DFT results

With DFT-PBEsol, we obtain for tetragonal Ag2HgSiS4 (I-42m) a formation energy of -0.36 eV/atom.